Computed values

According to r²SCAN, amorphous P0.9Al0.1O2.4 on GaN (remark: a learned potential made the glass) has a mass density of the insulator of 1.85 g/cm³ and an electronic contribution to the insulator's dielectric constant of 1.94.
At the r²SCAN level, GaN covered by a-Al0.9La0.1O0.91N0.39 (remark: a learned potential made the glass) shows a mass density of the insulator of 3.36 g/cm³ and an electronic contribution to the insulator's dielectric constant of 3.31.